Computed values

We ran HSE06 on r2SCAN geometries on a Ga atom (bonded to 4 O at 1.81 to 1.90 Å) in amorphous Ga-Zn-O with Ga:Zn = 1:2 (pristine structure from quench run 6) (remark: such values missed their lab check; a learned potential made the glass) and found that its ⁷¹Ga NMR quadrupolar coupling parameter C_Q is 17.4 MHz.
When a Ga atom (neighbours O at 1.86, 1.86 and 1.87 Å; H at 1.53 Å; nearest metal Ga at 2.94 Å; 1.53 Å from the defect) at an O vacancy holding one H (charge -1; as H on metal; the missing O was bonded to 3 Ga; nearest metals Ga at 1.8 Å, Ga at 1.8 Å, Ga at 2.0 Å, Ga at 3.3 Å and Ga at 3.6 Å) in amorphous In-Ga-O with In:Ga = 1:5 is calculated with HSE06 on r2SCAN geometries (remark: such values missed their lab check; a learned potential made the glass; metals trap two of the electrons, and in HSE06 such forms are almost never as stable as charge +1; the sign means little, as η is near 1), the ⁷¹Ga NMR quadrupolar coupling parameter C_Q is 31.7 MHz and the EFG asymmetry parameter η is 0.98.
We ran HSE06 on r2SCAN geometries on a Ga atom (with a share of the trapped electrons; neighbours O at 1.90, 1.93 and 1.95 Å; nearest metal Ga at 2.41 Å; 3.92 Å from the defect) at interstitial H (charge -1; as a hydroxyl; nearest metals Zn at 2.5 Å, Ga at 2.5 Å, Ga at 2.6 Å, Ga at 2.6 Å and Ga at 2.8 Å) in amorphous Ga-Zn-O with Ga:Zn = 5:1 (remark: such values missed their lab check; a learned potential made the glass; metals trap two of the electrons) and found that its ⁷¹Ga NMR quadrupolar coupling parameter C_Q is -30.0 MHz and its EFG asymmetry parameter η is 0.26.
When a Ga atom (neighbours O at 1.84, 1.89 and 1.91 Å; H at 1.52 Å; nearest metal Ga at 2.68 Å; 1.52 Å from the defect) at an O vacancy holding one H (charge -1; as H on metal; the missing O was bonded to 2 In and 2 Ga; nearest metals In at 1.8 Å, Ga at 2.0 Å, In at 2.1 Å, Ga at 2.5 Å and Ga at 3.7 Å) in amorphous In-Ga-O with In:Ga = 1:2 is calculated with HSE06 on r2SCAN geometries (remark: such values missed their lab check; a learned potential made the glass; metals trap two of the electrons, and in HSE06 such forms are almost never as stable as charge +1; the sign means little, as η is near 1), the ⁷¹Ga NMR quadrupolar coupling parameter C_Q is 28.4 MHz and the EFG asymmetry parameter η is 0.93.